CdNiSi2Y (I-4m2), on the lattice of YNiZnSi2 by r2SCAN (remark: without LO-TO splitting) => highest-frequency Γ mode without LO–TO splitting 558 cm-1
AgCuHgSiSe4 (I-4) by PET-OMAD-S (machine-learned potential) (remark: without LO-TO splitting) => highest-frequency Γ mode without LO–TO splitting 395 cm-1
O8Sc4Si (C2/m) by PBEsol (remark: without LO-TO splitting) => highest-frequency Γ mode without LO–TO splitting 900 cm-1
Cu7Co (Fm-3m) by MACE-MPA-0 (machine-learned potential) (remark: not the ground state; without LO-TO splitting) => highest-frequency Γ mode without LO–TO splitting 243 cm-1
delta-NW by PET-OMAD-S (machine-learned potential) (remark: without LO-TO splitting) => highest-frequency Γ mode without LO–TO splitting 466 cm-1
CrRu4Ta3 (Im-3m) by r2SCAN (remark: without LO-TO splitting) => highest-frequency Γ mode without LO–TO splitting 254 cm-1
CoCuNiSn2 (P3m1), on the lattice of CoNiCuAl2 by PBEsol (remark: without LO-TO splitting) => highest-frequency Γ mode without LO–TO splitting 371 cm-1
MgCd4Se2Te3 (R3m), at 6 GPa by PBEsol (remark: without LO-TO splitting) => highest-frequency Γ mode without LO–TO splitting 315 cm-1
AgCu2Ir (P4/mmm), at 2.5 GPa by HSE06 (remark: without LO-TO splitting) => highest-frequency Γ mode without LO–TO splitting 223 cm-1
AsBaO6SbSr (Cm) by PBEsol (remark: without LO-TO splitting) => highest-frequency Γ mode without LO–TO splitting 604 cm-1
O5Sn2Zn (Cmcm) by PBEsol (remark: without LO-TO splitting) => highest-frequency Γ mode without LO–TO splitting 723 cm-1
HgIn4SSb4 (R3m), +2% uniaxial strain along [1-100], other dimensions held by PBEsol (remark: without LO-TO splitting) => highest-frequency Γ mode without LO–TO splitting 288 cm-1
CuMgScSn (F-43m), on the lattice of MgScPdSn by r2SCAN (remark: without LO-TO splitting) => highest-frequency Γ mode without LO–TO splitting 224 cm-1
CaMgTe2 (P4/mmm) by HISS (remark: without LO-TO splitting) => highest-frequency Γ mode without LO–TO splitting 202 cm-1
IO2F (Cc), +1% biaxial strain in the (010) plane by HSE06+D3(BJ) (remark: doubtful: it relaxed to a cell whose proportions differ from the given one's by over 8%; without LO-TO splitting) => highest-frequency Γ mode without LO–TO splitting 922 cm-1
CuGeP2 (I-42d), +2% biaxial strain in the (001) plane by HSE12 (remark: without LO-TO splitting) => highest-frequency Γ mode without LO–TO splitting 370 cm-1
Na2AgAsSe4 (I-4), on the lattice of Na2AgAsS4 by PBEsol (remark: without LO-TO splitting) => highest-frequency Γ mode without LO–TO splitting 292 cm-1
K2VI3F (Immm) by HSE06 (remark: without LO-TO splitting) => highest-frequency Γ mode without LO–TO splitting 321 cm-1
OPb (Pnma) by rVV10 (remark: without LO-TO splitting) => highest-frequency Γ mode without LO–TO splitting 470 cm-1
KHBr2 (I4/mcm) by PBEsol (remark: without LO-TO splitting) => highest-frequency Γ mode without LO–TO splitting 997 cm-1
K2S2Te (Cmc21), on the lattice of Rb2TeS2 by PBEsol (remark: without LO-TO splitting) => highest-frequency Γ mode without LO–TO splitting 314 cm-1
AlTaTiW (F-43m) by PET-OMAD-S (machine-learned potential) (remark: without LO-TO splitting) => highest-frequency Γ mode without LO–TO splitting 328 cm-1
AlCoIrZr (F-43m) by HSE12s (remark: without LO-TO splitting) => highest-frequency Γ mode without LO–TO splitting 278 cm-1
Cd3Hg3S2Se4 (P3m1) by Stillinger-Weber (force field) (remark: without LO-TO splitting) => highest-frequency Γ mode without LO–TO splitting 359 cm-1